Computed values

Q: What does rev-vdW-DF2//r2SCAN+rVV10 give for an inhibitor layer of butyl(dimethylamino)dimethylsilane (bound by SiMe2(nBu)(NMe2) → SiC8H20N* + ½ H2) on bare Cu(111) (1.48 nm² cell) (remark: r2SCAN+rVV10 missed its lab check on layers' densities and losses)?
A: The maximum coverage before sites run out or added molecules gain over 0.5 eV less than the first is 1.3 molecules per nm².

Task: estimate the RPBE//r2SCAN+rVV10 result for an inhibitor layer of (dimethylamino)trimethylsilane (bound by SiMe3(NMe2) → SiC5H14N* + ½ H2) on bare Ru(0001) (1.57 nm² cell) (remark: r2SCAN+rVV10 missed its lab check on layers' densities and losses).
Answer: maximum coverage before sites run out or added molecules gain over 1.1 eV less than the first 1.9 molecules per nm²

Q: What does RPBE//r2SCAN+rVV10 give for an inhibitor layer of hexafluoroacetylacetone (enol) (bound by Hhfac → C5HO2F6* + ½ H2) on bare Mo(110) surface (A = 1.54 nm² per cell) (remark: r2SCAN+rVV10 missed its lab check on layers' densities and losses)?
A: The maximum coverage before sites run out or added molecules gain over 2.0 eV less than the first is 2.0 molecules per nm².

Task: estimate the RPBE//r2SCAN+rVV10 result for an inhibitor layer of acetylacetone (enol) (bound by Hacac → C5H7O2* + ½ H2) on TiN (100), bare (A = 1.78 nm² per cell) (remark: r2SCAN+rVV10 missed its lab check on layers' densities and losses; its electronic state is in doubt).
Answer: maximum coverage before sites run out or added molecules gain over 1.5 eV less than the first 2.8 molecules per nm²